Q: What does r2SCAN+U give for Ba2GaWO6 (R-3m)?
A: The Vzz(Ga) is 0.74 ×10²¹ V/m², the asymmetry parameter of the electric field gradient at Ga is 0.00, the abs(CQ) for Ga is 3.06 MHz and the highest pure quadrupole resonance frequency of gallium is 1.53 MHz.

Q: What does r²SCAN give for ScHfIn6 (P4/mmm)?
A: The Vzz(Sc) is 0.51 ×10²¹ V/m², the asymmetry parameter of the electric field gradient at Sc is 0.00, the abs(CQ) for Sc is 2.70 MHz, the highest pure quadrupole resonance frequency of scandium is 0.579 MHz, the Vzz(Hf) is -3.46 ×10²¹ V/m² and the asymmetry parameter of the electric field gradient at Hf is 0.00.